[transition-state theory on rev-vdW-DF2//r²SCAN+rVV10 (no better than guessing on published processes)] bare TiN(100) versus amorphous SiO2 with 4.1 OH per nm², initial uptake of tricarbonyl(trimethylenemethane)ruthenium after the inhibitor 1-hexyne (100 Pa; a layer with a one-molecule gap in each cell wherever it stays), precursor at 10 Pa (remark: this method missed its lab check on sticking probabilities; first steps on ideal surfaces, not a film's selectivity; one patch of a glass that a learned potential made; the limits are for a further step that takes 1 s or no time; the reference surface relaxed to a lower form; the slab has a lower form; this approach missed its lab check on selectivity; uptake on TiN(100) is rough): lower bound on log₁₀(r_TiN(100)/r_SiO2) at 150 °C = 2.6, lower bound on log₁₀(r_TiN(100)/r_SiO2) at 250 °C = -12.1, lower bound on log₁₀(r_TiN(100)/r_SiO2) at 350 °C = -2.2, upper-bound log10 uptake-rate ratio TiN(100)/SiO2 at 150 °C = 7.3, upper-bound log10 uptake-rate ratio TiN(100)/SiO2 at 250 °C = 3.3, upper-bound log10 uptake-rate ratio TiN(100)/SiO2 at 350 °C = 8.5